| compound | space group | system | method | remark | result |
|---|---|---|---|---|---|
| bare amorphous Al2O3 | - | surface Al atom (bonded to 3 O, and to C of the adsorbate; 0.1 Å below the adsorbate-free surface's top heavy atom) beside reacted ZnEt2 (split into C2H5Zn (on O) and C2H5 (on Al)), coverage 0.90 per nm² | HSE06 ΔSCF on r2SCAN+rVV10 geometries | its lab check passed, but had no case like this; one small patch, and a learned potential made the glass; other products may be lower | Al 2p3/2 BE shift from the substrate signal -0.91 eV |
| loss of H⁺ and H2O from [Zr(C4H4O6)(H2O)6]²⁺ to give [Zr(C4H4O6)(OH)(H2O)4]⁺ in aqueous solution | - | ligand, in any protonation state: L-tartrate | LC-ωPBE-D3(BJ)/SMD//B3LYP-D4 with no outer waters and a literature proton hydration energy | the same calculation in ωB97M-V/SMD missed its lab check; the method's mean absolute error on like measurements is 4.1 log units | acidity constant pK_a at 25 °C -0.1 |
| reaction Al(N(CH3)2)2(Me-amd)* → Al(N(CH3)2)2* + Me-amd* on Al-terminated NiAl(100) | - | Me-amd: N,N'-dimethylacetamidinate | optB88-vdW//rev-vdW-DF2 | this method puts whole depositions too far uphill | reaction energy E_rxn, non-interacting separate adsorbates -0.25 eV |
| a 6-atom Mg cluster on monolayer MoSe2 | - | - | r2SCAN+rVV10 | this method missed its lab check; reactions weren't searched for, so a lower one may exist | relative energy of the surface-bond-cleaving geometry versus the lowest-lying intact geometry -2.00 eV |
| bare monoclinic HfO2(-111) | - | F atom (bonded to B) of intact adsorbed BF3, coverage 0.76 per nm² | r2SCAN+rVV10 | - | length of the F–B bond 1.34 Å; vertical distance above the highest heavy atom of the adsorbate-free surface 2.2 Å |
| Hf(NMe2)4 adsorbed on GaN(0001), with three Cl for every four top Ga atoms | - | undissociated, 0.95 molecules/nm² | r2SCAN+rVV10 | the gap nearly closes, so it's sensitive to the cell and method; the slab has an unscreened polarization field | substrate deformation energy E_def,sub 0.06 eV; molecular deformation energy on adsorption 0.06 eV; interaction energy of adsorbate and substrate frozen in their adsorbed geometries -0.81 eV; E_c^nl contribution to E_ads -0.60 eV |
| quartz (silica) | #154 | Zr-for-Si substitution neighboring a C-for-O substitution, charge +1, spin 1/2, about C1 symmetry, nucleus: Zr with 5 O at 1.89 to 2.58 Å and 1 C at 2.13 Å, part of the defect, 2.13 Å from the atom with the most spin | DD-PBE0 on HSE06 geometries | a lower, rearranged state exists | ⁹¹Zr quadrupole coupling constant C_Q 24.4 MHz; spin density integrated over the atom's Voronoi cell 0.061 electrons |
| 3C-silicon carbide | - | Ru-for-Si substitution, 3C polytype, charge +1, spin 1/2, about D2d symmetry, nucleus: Si with 4 C at 1.88 to 1.89 Å, 5.35 Å from the atom with the most spin, mean of 4 alike | HSE06 | the isotropic part lacks core polarization | ²⁹Si A-tensor principal component of least magnitude -0.78 MHz; intermediate-magnitude principal value of the ²⁹Si hyperfine tensor -0.84 MHz; largest-magnitude principal component of A(²⁹Si) -1.59 MHz |
| reaction Zr(CH3CH(CH2)CH3)Cl3* + H* → ZrCl3* + CH3CH(CH3)CH3* on Al-terminated D023-ZrAl3(110) | - | - | r2SCAN+rVV10//rev-vdW-DF2 | the same calculation in rev-vdW-DF2 missed its lab check | ΔE‡ from the separately adsorbed reactants 0.80 eV |
| tausonite (STO) | - | Gd-for-Sr substitution | HSE06 | - | nearest-neighbour Gd–O distance, charge state +1 2.39 Å; gadolinium displacement from the lattice site in the +1 charge state 0.18 Å |
| bixbyite indium(III) oxide | - | Mg-for-In substitution, indium site having 6 oxygen neighbours, mean distance 2.19 Å, excess of spin-up over spin-down worth 1 μB at charge 0 and 0 μB at charge -1, charge -1 relaxed to a metastable form | HSE06 | the same atoms are lower as another defect | (1−/0) charge transition level above the VBM 0.80 eV; (1−/0) charge transition level below the CBM 1.80 eV |
| P on Ti's site in amorphous TiSi | - | mean over sites | PBEsol on r2SCAN geometries | not checked against measurements; a learned potential made the glass; other atoms move most in some hops; some hops don't start from their lowest state; sites were chosen for an easy hop of the host's atom | migration barrier into a neighboring Ti vacancy 0.36 eV |
| lone Ru adatom on 1.5% biaxially compressed Pt(111) | - | - | PBEsol | not checked against measurements | minimum activation energy for surface diffusion by hopping 0.222 eV |
| WSi2 | I4/mmm | interstitial Si | PBEsol | not checked against measurements; may not be converged with the cell's size | effective E_f of the defect in stoichiometric material at 300 °C 5.93 eV |
| aqueous [Co(C2H5O7P2)(H2O)3] | - | octahedral, quintet, ligand bound by 1 alcohol O and 2 phosphoryl O, protonated at phosphoryl O ×2; ligand, in any protonation state: 1-hydroxyethane-1,1-diphosphonate | B3LYP-D4/C-PCM with 12 explicit outer waters | a ligand is largely a radical, so the oxidation state is only formal | average bond distance between Co and the ligand's alcohol O 2.037 Å; average Co–O(phosphoryl) bond length 2.119 Å; mean Co–O(H2O) bond length 2.098 Å; number of hydrogen bonds donated to outer-sphere water molecules 7; number of hydrogen bonds donated to the solute by outer-shell water molecules 6 |
| Cu(111) (clean surface) | - | C atom (bonded to 3 H and C; 3.5 Å above the adsorbate-free surface's top heavy atom; one of 3 alike) of intact adsorbed Si(OEt)4, adsorbed at a surface density of 0.67 × 10¹⁴ per cm² | r2SCAN on r2SCAN+rVV10 geometries | - | ground-state partial charge on C from Bader analysis -0.01 e; QTAIM charge of C in the presence of the core hole, including the hole's charge -1.13 e; change in adsorbate Bader electron population from the ground state to the core-hole state (overestimates electron transfer) 0.29; initial-state ΔBE(C 1s) range across like atoms (max − min) 0.10 eV |
| amorphous GaZnO_x (Ga/Zn = 5/1) | - | Ga atom (bonded to 4 O; 1.65 Å from the defect) at an O vacancy (charge +2; the missing O was bonded to 2 Ga and 1 Zn; nearest metals Ga at 1.6 Å, Ga at 2.4 Å, Zn at 2.8 Å, Ga at 3.4 Å and Ga at 3.6 Å) | LAK on r2SCAN geometries | such values missed their lab check; a learned potential made the glass | gallium-71 quadrupolar coupling C_Q -10.2 MHz |
| aqueous conversion of [Ge(C7H5O3)(OH)3(H2O)] (trigonal bipyramidal, singlet, ligand bound by 1 carboxyl O, protonated at phenolic O) to [Ge(C7H5O3)(OH)3] (tetrahedral, singlet, ligand bound by 1 carboxyl O, protonated at phenolic O) | - | balanced by liquid water; ligand, in any protonation state: salicylate | PBE0-D3(BJ)/SMD//B3LYP-D4 with no outer waters | not checked against measurements | standard-state Gibbs free energy change (25 °C) -18.8 kJ/mol |
| reaction SiCl4* → SiCl3* + Cl* on Si-terminated MnP-type RhSi(011) (axes b < a < c) precovered with 3.8 CH2CHCH2 per nm² | - | 1.58 nm² of surface per periodic cell | harmonic transition-state theory on RPBE//rev-vdW-DF2 | the layer rearranges into a lower form than its reference; counts from the reactant's rearranged layer; the top may be too high, as its layer is in a higher form than the reactant's; the barrier may be too low, as DFT didn't follow the whole path; may be too fast, as any rise to the separated fragments isn't counted; the reactant is unbound in this method, so this means little | log₁₀ of the forward rate constant k_f (s⁻¹) at 200 °C -16.5; log₁₀ of the forward rate constant k_f (s⁻¹) at 300 °C -11.2; log₁₀ of the forward rate constant k_f (s⁻¹) at 400 °C -7.5 |
| reaction ScCp3(g) + 5/4 SiH3Cl(g) → ScSi(s) + 3 CpH(g) + 1/4 SiHCl3(g) + 1/2 HCl(g) | - | - | r2SCAN+rVV10//rev-vdW-DF2 | this method missed its lab check, putting depositions too far uphill | reaction energy (electronic) 2.03 eV; ΔG at 200 °C with each gas at 1 bar 0.98 eV; ΔG at 300 °C with each gas at 1 bar 0.74 eV; ΔG at 400 °C with each gas at 1 bar 0.52 eV |
| oxidative attack of aqueous H2O2, together with HF, on the Si–Ge bond of the SiGe model cluster SiH3-GeH3 | - | +3 explicit H2O, [preassociated etchant] = 1 M, stepwise oxidation | PBE0-D3(BJ)/SMD//B3LYP-D4 | this method missed its lab check | Gibbs free energy of the reactant complex relative to the separated reactants at 25 °C 22.9 kJ/mol; ΔG(INT) vs. separated reactants (adduct, 25 °C) 98.1 kJ/mol; free energy of the second TS referenced to infinitely separated reactants (Ge–O forms, Si–Ge breaks, O–O breaks, 2 H transfers) at 25 °C 116.1 kJ/mol; G(product complex) − G(separated reactants) at 25 °C -395.1 kJ/mol |
| the reaction Hf(CpH)(NH2)* → Hf(CpH)* + NH2* on Hf/N-terminated HfN(100) | - | - | RPBE//rev-vdW-DF2 | - | intrinsic activation energy of the surface step, from the adsorbed reactant 1.20 eV |
| amorphous InZnO_x (In/Zn = 5/1) | - | O atom (bonded to 4 In; 3.13 Å from the defect) at interstitial H (charge -1; as H on metal; nearest metals In at 1.8 Å, In at 1.9 Å, In at 2.1 Å, Zn at 3.1 Å and In at 3.4 Å) | r2SCAN | not checked against measurements; a learned potential made the glass; the structure isn't a minimum in HSE06; usually not the lowest form at this charge; without the cell's charged background, about 0.2 eV higher per unit of positive charge; with the core hole its sign may differ | initial-state O 1s binding energy relative to the average for oxygen in the defect-free film 0.16 eV; initial-state O 1s core-level binding energy shift relative to the same atom in the defect-free structure 0.05 eV |
| amorphous InGaO_x (In/Ga = 1/2) | - | O atom (bonded to 2 In and 2 Ga; to 1 In and 2 Ga without the defect; 2.38 Å from the defect) at interstitial H (charge -1; as H on metal; nearest metals Ga at 1.6 Å, In at 2.1 Å, Ga at 2.8 Å, Ga at 2.8 Å and Ga at 2.8 Å) | r2SCAN | not checked against measurements; a learned potential made the glass; usually not the lowest form at this charge; without the cell's charged background, about 0.2 eV higher per unit of positive charge; with the core hole its sign may differ | initial-state O 1s binding energy relative to the average for oxygen in the defect-free film 0.16 eV; initial-state O 1s core-level binding energy shift relative to the same atom in the defect-free structure -0.41 eV |